Calculated properties

Within SevenNet-0 (machine-learned potential), LuCaNaF6 [P3, trigonal] is found to have a C44 of 45.09 GPa, a polycrystalline Poisson's ratio ν (Hill average) of 0.277, an isotropic aggregate V_P of 5.153 km/s, a polycrystalline shear wave velocity of 2.861 km/s and a Debye characteristic temperature from elastic data of 411.9 K.

Within rVV10, SiBiSe3 [P-31m] is found to have a calculated minimum vertical band gap of 0.491 eV.

Within GGA-PBEsol, ordered Mg0.5Cd0.5SnP2 [I-4, tetragonal] is found to have a C13 of 51.19 GPa, a C33 of 84.56 GPa, a C44 of 38.24 GPa, a polycrystalline Poisson's ratio ν (Hill average) of 0.307, an isotropic aggregate V_P of 4.907 km/s and a polycrystalline shear wave velocity of 2.589 km/s.

Within mBEEF, ZrSc2CdO [P4/mmm, tetragonal] (on the lattice of MgSc2ZrO) is found to have a density of states within about 0.2 eV of the Fermi energy of 0.599 states/eV per atom.